Calculated properties

DFT-r2SCAN run on Pt3Cu2 (R-3m, No. 166), at 10 GPa finished: atomic volume = 13.4 A^3/atom